Computed values

With HSE06 hybrid DFT, we obtain for Zr3Ti3Sn2Pb (P-62m) a N(E) within ~0.2 eV of E_F of 0.489 states/eV per atom.

With vdW-DF3-opt1, we obtain for Ba4Pt2AuZn (P-6m2) (remark: doubtful: the average over energy may be far from the value at the Fermi level itself, and can even change the other way) a N(E) within ~0.2 eV of E_F of 0.748 states/eV per atom.

Calculations on CoLaSn6 (P4/mmm, no. 123) with DFT-LDA yield a N(E) within ~0.2 eV of E_F of 0.891 states/eV per atom.

Calculations on Ag2GaPtSc4 (R-3m, no. 166) with HSE06 hybrid DFT yield a N(E) within ~0.2 eV of E_F of 0.522 states/eV per atom.